DFT results

According to ωB97M-V/SMD//B3LYP-D4 with 12 explicit outer waters and a learned potential's vibrations, the aqueous conversion of [In(C2H6O7P2)(OH)(H2O)3] (octahedral, singlet, ligand bound by 2 phosphoryl O, protonated at alcohol O and phosphoryl O ×2) to [In(C2H6O7P2)(OH)(H2O)5] (pentagonal bipyramidal, singlet, ligand bound by 1 phosphoryl O, protonated at alcohol O and phosphoryl O ×2) (balanced by liquid water; ligand, in any protonation state: 1-hydroxyethane-1,1-diphosphonate) (remark: not checked against measurements; unsure by about 10 kJ/mol) has a standard Gibbs energy change (ΔG°, 25 °C) of 32.0 kJ/mol.
According to transition-state theory on HSE06-D3(BJ)//r²SCAN+rVV10, H2 adsorbed on amorphous HfO2 with 6.7 OH per nm², carrying the product of O-H* + RuO4 → O-RuO3(OH)* (1.19 nm² cell, gas at 10 Pa) (remark: not checked against measurements; one patch of a glass that a learned potential made) has a log10 of the equilibrium site occupancy (fraction of sites) by the intact molecule at 250 °C, neglecting reactions of -6.9.
According to ωB97M-V//ωB97X-D3(BJ), gaseous SiEtF2 (name: ethyldifluorosilicon) (remark: not checked against measurements) has a vertical IP of 8.55 eV, an AIE of 7.37 eV, a vertical EA of 1.01 eV and a first VDE of the corresponding monoanion of 2.22 eV.
At the CCSD(T)//ωB97X-D3(BJ) level, the gas-phase electron-impact dissociative ionization e + Si2Cl6 → SiCl3⁺ + SiCl3 + 2e (remark: not checked against measurements) shows a reaction threshold energy from thermochemistry at 0 K of 11.19 eV.
At the LC-ωPBE-D3(BJ)/SMD//B3LYP-D4 with no outer waters level, the aqueous conversion of [Zn(SO4)2(H2O)4]²⁻ (octahedral, singlet, ligand bound by 2 sulfuryl O) to [Zn(SO4)2(H2O)3]²⁻ (square pyramidal, singlet, ligand bound by 2 sulfuryl O) (balanced by liquid water; ligand, in any protonation state: sulfate) (remark: not checked against measurements) shows a standard Gibbs energy change (ΔG°, 25 °C) of -1.6 kJ/mol.
According to r²SCAN, an added Al atom (bonded to 5 O at 1.76 to 1.92 Å; 3.1 Å into the amorphous HfO2 from the electrode's outer plane) at Al on Hf's site (3.1 Å into the amorphous HfO2 from the electrode's outer plane) in a stack of TiN(001)/amorphous HfO2/TiN(001) with an excess of 5.2 O atoms nm⁻² (remark: one small model of the interface; the stack has a lower, rebuilt form; includes a wider rearrangement of the stack) has a q_Bader(Al) in the ground state of 2.60 e and a change in the atom's electron count on creating its core hole, for bands within about 1 eV of the Fermi level of 0.00.
At the harmonic transition-state theory on RPBE//rev-vdW-DF2 level, the elementary step RuO(acac)* → O* + Ru(acac)* over Ru(10-11) (acac: acetylacetonate) shows a log10 k_fwd (s⁻¹) at 200 °C of 10.3, a log10 k_fwd (s⁻¹) at 300 °C of 10.8 and a log10 k_fwd (s⁻¹) at 400 °C of 11.1.
At the ωB97M-V//r²SCAN+rVV10 level, the reaction C-H* + RuO4 → C-(RuO4·H)* at a full inhibitor layer of HCOOH (bound by HCOOH + OH* → CHO2* + H2O; 1.4 per nm²), less one molecule per cell, on SiOCH model surface of methylated a-SiO2 (2.8 Si-CH3/nm², 1.4 OH/nm²) (slab cell with a surface area of 1.45 nm²) (remark: not checked against measurements; one patch of a glass that a learned potential made; the slab may have a lower form) shows a ΔE_rxn (separated reactants → adsorbed products) of -2.12 eV.
At the RPBE//rev-vdW-DF2 level, the reaction (CH3)3CNH* → CH3C(CH3)NH* + CH3* on N/Ti-terminated TiN(100) (remark: not checked against measurements) shows a surface reaction energy ΔE, each adsorbate in its own cell of 0.56 eV.
At the HSE06 level, V_O defect in the interface region of a-SiO2 on a-InGaZnO4 (5.3 Å deep in a-InGaZnO4 from interface 2, bonded to 2 In and 2 Zn, for EF at the valence band edge of a-InGaZnO4 and O2 molecules as the reservoir) (remark: one site in one model; not checked against measurements) shows a formation energy (q = 0) of 3.48 eV.
According to r²SCAN + a Boltzmann size-effect model, titanium aluminum carbide 312 MAX phase ((0001) surface orientation, [11-20] transport direction, no grain boundaries, purely diffuse surface scattering) (remark: not checked against measurements; its bulk resistivity comes from a calculation that missed its lab check) has a line resistivity at 295 K (5 nm CD, aspect ratio 1) of 36.2 μΩ-cm, a line resistivity at 295 K (10 nm CD, aspect ratio 1) of 24.0 μΩ-cm and a line resistivity at 295 K (20 nm CD, aspect ratio 1) of 17.8 μΩ-cm.
According to B2GP-PLYP-D3(BJ)//ωB97X-D3(BJ), H⁺ fragment ion production via e⁻ + TaH2Cl2 → TaHCl2 + H⁺ + 2e⁻ in the gas phase (remark: not checked against measurements) has a reaction threshold energy from thermochemistry at 0 K of 16.52 eV.
At the r²SCAN level, one N atom replacing one O atom in amorphous In-Ga-Zn oxide (In:Ga:Zn atomic ratio 2:2:1) (net defect charge 0, nitrogen forming bonds of 1.90 and 1.92 Å to gallium and 2.24 Å to indium) (remark: a learned potential made the glass) shows an AIM charge q(N) of that atom of -1.16 e.
At the RPBE on rescaled rev-vdW-DF2 geometries level, N in place of one Mo atom 5.2 Å below the Mo(111) surface (N relaxes off the site) (remark: the same calculation in rev-vdW-DF2 missed its lab check on pure metals) shows an E_form(N_Mo) with respect to NH3(g) − 3/2 H2(g) and solid Mo of 2.84 eV.
At the ωB97M-V/C-PCM//B3LYP-D4 with no outer waters level, the aqueous conversion of [WO4]²⁻ to [WO3(C2H4NO2)(OH)]²⁻ by uptake of one neutral C2H5NO2 molecule (ligand, in any protonation state: glycinate) (remark: not checked against measurements, and ωB97M-V/SMD's mean absolute error on binding constants is 8.1 log units) shows a log_10 K (25 °C) of 2.6.
At the transition-state theory on rev-vdW-DF2//r²SCAN+rVV10 level, the reaction [I]* + Hf(NMe2)4 → NMe2* + [I]Hf(NMe2)3 (Hf(NMe2)4 = tetrakis(dimethylamido)hafnium) at a full inhibitor layer of iodoethane (bound by EtI → C2H5* + I*; 2.7 per nm²) on Cu (111), bare (1.48 nm² supercell, gas pressure 10 Pa) (remark: not checked against measurements; from a constrained structure, not a true saddle; with estimated vibrations) shows a log10(net TOF / s⁻¹) at 150 °C, without competing reactions of -17.9, a log10(net TOF / s⁻¹) at 250 °C, without competing reactions of -15.5 and a log10(net TOF / s⁻¹) at 350 °C, without competing reactions of -13.8.
According to r²SCAN, one impact of a neutral 8 eV He atom on clean (100)-oriented tungsten surface (incident along the normal, on a line that passes 0.70 Å from W at the top and 1.57 Å from W 1.5 Å below the top, slab at 0 K, at the moment of the greatest force on the projectile) (remark: not checked against measurements; one trajectory, not a mean) has an E_pot relative to the resting slab plus the isolated projectile of 5.99 eV.
At the rev-vdW-DF2 level, the reaction SiH2F* → SiH2* + F* on Si-terminated C54-TiSi2(111) (remark: not checked against measurements) shows a surface reaction energy ΔE, each adsorbate in its own cell of 0.09 eV.
According to r²SCAN, gadolinium-doped HfO2, monoclinic P21/c polymorph, 6.25% cation-site substitution, 1.56% of O sites vacant as compensation (stress-free, Hf30Gd2O63 SQS supercell, one configuration) has a mean static k value at fixed strain of 17.5, a smallest principal value of εr^S (static) of 14.9, an ε2^S (static, ε1^S ≤ ε2^S ≤ ε3^S, principal values) of 18.0 and a maximum principal value of the clamped static dielectric tensor (constant strain) of 19.7.
At the LC-ωPBE-D3(BJ)/SMD//B3LYP-D4 with no outer waters level, the aqueous conversion of [Sn(OH)2(H2O)] (distorted trigonal pyramidal, singlet) to [Sn(OH)2] (bent, singlet) (liquid water as the balancing species) (remark: not checked against measurements) shows a standard Gibbs energy change (ΔG°, 25 °C) of 11.4 kJ/mol.
According to RPBE-D3//r²SCAN+rVV10, B2H6 adsorbed on hydroxylated rutile SnO2(110), with 4.7 terminal OH and 4.7 bridging OH per nm² (coverage 0.78 per nm², intact) (remark: not checked against measurements; depends on the slab's thickness) has an E_ads (negative for stable adsorption) of -0.29 eV.
At the RPBE//rev-vdW-DF2 level, CH3Cl(a) → CH3(a) + Cl(a) on the Ni(111) facet shows a transition-state energy relative to the gas-phase reactant of 0.78 eV.
At the scalar-relativistic r²SCAN level, an isolated neutral Mn–Pd atom pair (state: lowest found, ratio: interaction energy / unscreened nuclear repulsion energy) (remark: not checked against measurements) shows a Coulomb screening function at an internuclear distance of 0.6 Å of 0.0366, a Coulomb screening function at an internuclear distance of 0.7 Å of 0.0233, a Coulomb screening function at an internuclear distance of 0.8 Å of 0.0152, a Coulomb screening function at an internuclear distance of 0.9 Å of 0.0102, a Coulomb screening function at an internuclear distance of 1 Å of 0.00697 and a Coulomb screening function at an internuclear distance of 1.1 Å of 0.00473.
At the HSE06 on r²SCAN geometries level, the 12 Zn atoms in amorphous gallium-zinc oxide (5:1 Ga:Zn) (undefected host, quenched structure no. 1) (remark: such values missed their lab check; a learned potential made the glass) shows a ⁶⁷Zn C_Q magnitude averaged over all sites of 21.8 MHz, a mean abs(C_Q) of ⁶⁷Zn (7 sites, Zn–O CN = 4) of 24.3 MHz and a mean abs(C_Q) of ⁶⁷Zn (5 sites, Zn–O CN = 5) of 18.4 MHz.